According to r2SCAN+rVV10, USc$_{2}$Tl$_{2}$Se$_{6}$ (space group #12) has a site-projected magnetic moment of U of 1.98 Bohr magnetons.

At the DFT-r2SCAN level, Ru$_{2}$NbTi (space group #123) shows a Ti 3d PDOS at E$_{F}$ (states/eV/Ti atom) of 0.32, a Nb 4d PDOS at E$_{F}$ (states/eV/Nb atom) of 1.25 and a Ru 4d PDOS at E$_{F}$ (states/eV/Ru atom) of 0.50.

According to DFT-r2SCAN, Ag$_{6}$MgGe (space group #123) has an interband ε$_{2}$ at 0.5 eV of 60, an interband ε$_{2}$ at 0.75 eV of 53, an interband ε$_{2}$ at 1 eV of 45, an interband ε$_{2}$ at 1.25 eV of 27, an interband ε$_{2}$ at 1.5 eV of 24 and an interband ε$_{2}$ at 2 eV of 9.3.

According to DFT-r2SCAN, Al$_{2}$Zn$_{4}$Sr$_{3}$ (space group #12) has a NN Zn–Al separation of 2.60 Å and a NN Sr–Zn separation of 3.19 Å.

According to DFT-r2SCAN, Pd$_{4}$LaTe$_{2}$ (space group #136) has a reflectance at 450 nm of 42 %, a reflectance at 550 nm of 46 %, a reflectance at 633 nm of 50 % and a reflectance at 650 nm of 50 %.

At the DFT-r2SCAN level, BaMgAgGa2 (space group Imm2) shows a g(E$_{F}$) of 0.50 per eV per atom.

According to DFT-r2SCAN, Ca6N3I2Cl (space group P-3m1) has a nitrogen 2p occupation number per atom of 4.9, an occupied N 2p band centre relative to the VBM of -0.43 eV, an iodine 5p occupation number per atom of 5.7, an occupied I 5p band centre relative to the VBM of -2.97 eV, a chlorine 3p occupation number per atom of 5.8 and an occupied Cl 3p band centre relative to the VBM of -4.76 eV.

According to DFT-HSE06, Cr$_{2}$Ba$_{2}$CsH$_{11}$ (space group #139) has a calculated energy gap of 4.57 eV.

At the DFT-r2SCAN level, SrZnPoO (space group P63mc) shows a ΔE$_{f}$ of -1.68 eV per atom.

At the r2SCAN+U level, Ba9Ca3La4Fe8O30 (space group P1) shows a hole effective mass at 3 degrees from the direction perpendicular to the bc plane of 3.2 m₀, a m$_{h}$* (3° from c) of 13 m₀ and a m$_{h}$* normal to the ac plane of 20 m₀.

At the r2SCAN+rVV10 level, BiSnSb$_{2}$ (space group #123) shows a hyperbolic spectral bandwidth Δ(ħω) of 0.00 eV and an average imaginary part of the interband relative permittivity (800–2500 nm) of 67.

According to r2SCAN+rVV10, ThK$_{2}$Se$_{3}$ (space group #12) has a NN Th–Se separation of 2.92 Å and a NN K–Se separation of 3.17 Å.